Simulation summary

* aminated monoclinic HfO₂(001) with 3.8 bridging NH₂ and 3.8 bridging OH per nm², band of the symmetric N-H stretch of NH2 bonded to two Hf (one mode per cell) at the reacting site before the step N-H* + SiMe3(NMe2) → N-SiMe3* + HNMe2, supercell cross-section 1.1 nm²: DFT-PBEsol bond length averaged over the stretching bonds 1.024 angstrom
* (0001)-oriented α-Al₂O₃ with a hydroxylated surface (15.3 bridging OH sites/nm²), band of the symmetric C-H stretch of CH2 bonded to C and Si (one mode per cell) at the reacting site after the step O-H* + Si(nPr)Cl3 → O-Si(nPr)Cl2* + HCl, supercell cross-section 1.4 nm²: rev-vdW-DF2 (remark: the product may have lower forms) bond length averaged over the stretching bonds 1.106 angstrom
* bare GaN(10-10), band of the Mo-O stretch of O bonded to Ga and Mo (one mode per cell) at the reacting site after the step MoO2Cl2 → MoO2Cl* + Cl*, 1.0 nm² cell: DFT-PBEsol (remark: the product may have lower forms) bond length averaged over the stretching bonds 1.783 angstrom
* OH-terminated amorphous InGaZnO₄ (6.9 OH nm⁻²), band of the W-F stretch of F bonded to W (the higher in wavenumber of 2 such; one mode per cell) at the reacting site before the step O-H* + O-WF5* → (O)2WF4* + HF (earlier: WF6 binds at O-H and loses F as HF), supercell cross-section 1.2 nm²: DFT-PBEsol (remark: one small patch, and a learned potential made the glass) bond length averaged over the stretching bonds 1.868 angstrom
* clean Cu(111), band of the symmetric Si-C stretch of CH3 bonded to Si (one mode per cell) at the reacting site after the step SiMe3(NMe2) → SiMe3* + NMe2*, supercell cross-section 0.9 nm²: rev-vdW-DF2 (remark: the product may have lower forms) bond length averaged over the stretching bonds 1.904 angstrom
* α-cristobalite SiO2(101) with 4.9 single silanols per nm², band of the O-C stretch of CH2 bonded to C and O (mixed with the C-C stretch of CH3 bonded to C; one mode per cell) at the reacting site after the step O-H* + SiMe3(OEt) → O-SiMe2(OEt)* + CH4, 1.6 nm² cell: rev-vdW-DF2 (remark: the product may have lower forms) bond length averaged over the stretching bonds 1.456 angstrom
* (0001)-oriented β-Si₃N₄ with 6.0 NH₂ and 6.0 NH surface species per nm², band of the antisymmetric C-H stretch of CH3 bonded to C (4 modes per cell) at the reacting site after the step Ru(dmbd)(CO)3 → Ru(dmbd)(CO)2* + CO (dmbd = 2,3-dimethylbutadiene), supercell cross-section 1.5 nm²: r2SCAN+rVV10 (remark: the product may have lower forms) bond length averaged over the stretching bonds 1.093 angstrom, Cartesian interatomic force constant along the bond 29.8 eV/Å²
* clean Mo(110), band of the antisymmetric Mo-C stretch of C bonded to three Mo, O and W (the 2nd highest in wavenumber of 3 such; one mode per cell) at the reacting site after the step W(CO)6 → W(CO)5* + CO*, supercell cross-section 1.1 nm²: DFT-PBEsol (remark: the product may have lower forms) bond length averaged over the stretching bonds 2.213 angstrom
* 4H-SiC(0001) with 1 ML of OH atop the surface Si atoms, band of the antisymmetric C-H stretch of CH3 bonded to N (the higher in wavenumber of 2 such; 4 modes per cell) at the reacting site after the step O-H* + Hf(NMe2)4 → O-Hf(NMe2)3* + HNMe2, supercell cross-section 1.0 nm²: rev-vdW-DF2 (remark: an idealized termination; the product may have lower forms) bond length averaged over the stretching bonds 1.102 angstrom
* hydroxylated (1̄11) face of monoclinic-phase ZrO₂ with bridge-bonded OH at an areal density of 4.5 nm⁻², band of the Zr-O stretch of O bonded to Hf and Zr (mixed with the antisymmetric Zr-O stretch of O bonded to Hf and three Zr; one mode per cell) at the reacting site before the step O-H* + O-HfCl3* → (O)2HfCl2* + HCl (earlier: HfCl4 binds at O-H and loses Cl as HCl), supercell cross-section 1.3 nm²: rev-vdW-DF2 bond length averaged over the stretching bonds 2.018 angstrom
* clean Ru(0001), band of the symmetric Ru-N stretch of N bonded to two C and two Ru (mixed with the motion of the slab's own bonds; one mode per cell) at the reacting site before the step NMe2* → NMe* + CH3* (earlier: NMe2 is adsorbed alone), supercell cross-section 1.0 nm²: rev-vdW-DF2 bond length averaged over the stretching bonds 2.142 angstrom
* uncovered TiN(100), band of the antisymmetric Ti-N stretch of N bonded to Mo and five Ti (mixed with the N-Mo stretch of Mo bonded to Cl, N and two O; the higher in wavenumber of 2 such; one mode per cell) at the reacting site after the step MoO2Cl2 → MoO2Cl* + Cl*, supercell cross-section 1.2 nm²: DFT-PBEsol (remark: the product may have lower forms) bond length averaged over the stretching bonds 2.097 angstrom
* germanium (001) (clean, 2x1 reconstruction), band of the antisymmetric Ge-H stretch of GeH3 bonded to Ge (2 modes per cell) at the reacting site after the step GeH4(g) → GeH3* + H* (at the two atoms of one dimer (bare Ge and bare Ge)), supercell cross-section 2.6 nm²: rev-vdW-DF2 (remark: the product may have lower forms) bond length averaged over the stretching bonds 1.543 angstrom
* Si₀.₅Ge₀.₅(100) in which the dimer Si carries OH and the dimer Ge carries H, alternating sides along the row, band of the Si-O stretch of O bonded to Mo and Si (mixed with the Mo-O stretch of O bonded to Mo and Si; bend of GeH bonded to three Si; one mode per cell) at the reacting site after the step O-H* + MoO2Cl2 → O-MoO2Cl* + HCl, supercell cross-section 1.2 nm²: rev-vdW-DF2 (remark: one random arrangement of the alloy; the product may have lower forms) bond length averaged over the stretching bonds 1.711 angstrom
* clean Al(111), band of the symmetric C-H stretch of CH3 bonded to N (2 modes per cell) at the reacting site before the step SiMe3* → SiMe2* + Me* (earlier: SiMe3(NMe2) dissociates at its bond to NMe2), supercell cross-section 1.1 nm²: DFT-PBEsol bond length averaged over the stretching bonds 1.108 angstrom
* (101̄0) face of AlN whose topmost Al atoms each carry one OH and whose topmost N atoms each carry one H, band of the O-H stretch of hydrogen-bonded OH bonded to Al (one mode per cell) at the reacting site after the step O-H* + SiMe3(NMe2) → O-SiMe3* + HNMe2, supercell cross-section 0.9 nm²: r2SCAN+rVV10 (remark: the product may have lower forms) bond length averaged over the stretching bonds 0.968 angstrom, Cartesian interatomic force constant along the bond 46.9 eV/Å², hydrogen-bonded H···O separation 2.10 angstrom